Computed values

Within DFT-PBE, MgH4O2Cl2 (C2/m) (+1.12% shear strain between [001] and [010]) is found to have a strain energy per atom of 0.022 meV/atom and a tangential stress of 0.006 GPa.
Within PBE+U, CoSrSiO$_{4}$ (Pnma, #62) is found to have a largest atomic spin magnetic moment of 2.730 Bohr magnetons.